When a (110) surface slab of indium(III) arsenide (InAs) (thickness ~9 Å, Sb replacing the outermost As atoms) is calculated with WC, the electron affinity is 3.66 eV.
When the (001) surface of BiS2 in C2/m (13.2 Å film) is calculated with PW91, the electron affinity is 3.99 eV.
We ran SCAN on a sheet of HfRe2S3Se3 (remark: doubtful) and found that its electron affinity is 4.85 eV.
When the (001) facet of rutile germanium oxide (5.8 Å thin film) is calculated with DFT-PBE, the electron affinity is 5.71 eV.
When the (100) surface of MgHg2Te3 in I-4m2 (6.9 Å film) is calculated with WC, the electron affinity is 4.00 eV.
When the (11-20) facet of trigonal MgHg2S3 in P3m1 (8.2 Å thin film) is calculated with DFT-r2SCAN, the electron affinity is 4.43 eV.
When the (010) facet of monoclinic ordered Al0.75In0.25N in Cm (4.8 Å thin film) is calculated with vdW-DF-cx, the electron affinity is 4.07 eV.
When the (11-20) facet of delafossite copper(I) gallium oxide (8.9 Å thin film) is calculated with B3LYP+D3(BJ), the electron affinity is 3.20 eV.
We ran HSE06@PBE on the (110) facet of orthorhombic HfSnS4 in Imma (5.1 Å thin film) and found that its electron affinity is 4.48 eV.
We ran PBE+D3 on the (110) facet of rock-salt barium monotelluride in Fm-3m (7.5 Å thin film) and found that its electron affinity is 2.37 eV. In experiments on BaTe (cubic, Fm-3m), the electron affinity is 1.43 eV (298 K).
When a sheet of Bi2Sb4Se6Te3 in C2/m (2 layers) is calculated with PBE+D3(BJ), the electron affinity is 4.71 eV.
We ran r2SCAN+D3(BJ) on an isolated sheet of rhombohedral ordered In0.5Ga0.5Se in R3m (2 ML) (remark: doubtful) and found that its electron affinity is 4.19 eV.
When the (001) facet of monoclinic indium sesquioxide (In2O3) in C2/c (10.6 Å thin film) is calculated with DFT-r2SCAN, the electron affinity is 4.72 eV. In the lab, In2O3 (Ia-3) shows an electron affinity of 4.3 eV.
When the (100) facet of orthorhombic AlGa2N3 in Imm2 (6.3 Å thin film) is calculated with HSE06@PBE, the electron affinity is 3.47 eV.
We ran HSE06@PBE on an isolated sheet of monoclinic ordered MoS1.5Se0.5 in Pm (2 ML) (remark: doubtful) and found that its electron affinity is 4.40 eV.
We ran DFT-HSE06 on a sheet of BP in P63/mmc (2 layers) and found that its electron affinity is 4.67 eV.
When an isolated sheet of ordered ScSbSe0.25S1.25Te1.5 is calculated with DFT-r2SCAN (remark: doubtful), the electron affinity is 4.69 eV.
When a neutral sulfur-on-tin antisite defect in a sheet of tin(IV) sulfide (SnS2) (supercell size: 36 atoms) is calculated with DFT-r2SCAN, the electron affinity is 5.18 eV.
We ran DFT-PBEsol on the (010) facet of orthorhombic ordered InBr0.5I0.5 in Amm2 (9.3 Å thin film) and found that its electron affinity is 3.67 eV.
When the (001) facet of beta-GaAlO3 in C2/m (22.4 Å thin film) is calculated with DFT-PBEsol, the electron affinity is 5.56 eV.
We ran PBE+SOC on an isolated sheet of In3Ga3Se4Te2 (remark: doubtful) and found that its electron affinity is 3.84 eV.
When the (110) facet of chalcopyrite BeSnAs2 (11.9 Å thin film) is calculated with PBEsol+D3(BJ), the electron affinity is 4.59 eV.
We ran PBE0@PBE on the (110) facet of zinc-blende tin monocarbide in F-43m (hydrogen-terminated film, 7.1 Å thick) and found that its electron affinity is 1.79 eV.
When the (11-20) facet of trigonal HgSiN2 in P3m1 (6.3 Å thin film) is calculated with DFT-r2SCAN (remark: doubtful: the cells may differ in a second way, such as a distortion that only some of them made, so their differences needn't come from the stated change), the electron affinity is 3.68 eV.